First-principles data

compound, system, functional, remark, "log10(rate/s⁻¹) per free site from the gas at 1 Torr, 100 °C", "log10(rate/s⁻¹) per free site from the gas at 1 Torr, 200 °C", "log10(rate/s⁻¹) per free site from the gas at 1 Torr, 300 °C", "log10(rate/s⁻¹) per free site from the gas at 1 Torr, 400 °C"
α-cristobalite SiO2(101) surface with a single-silanol density of 4.9 nm⁻², "reaction O-Hf(NEtMe)3* + H2 → O-HfH(NEtMe)2* + HNEtMe (co-reactant's ligand exchange; following O-H* + Hf(NEtMe)4 → O-Hf(NEtMe)3* + HNEtMe; the grafted Hf is bonded to one O and one OH of the surface), 1.63 nm² cell", transition-state theory on RPBE//r2SCAN+rVV10, r2SCAN+rVV10 missed its lab check on barriers; a lower path may exist; the products lie above the transition state, -12.6, -9.2, -6.9, -5.4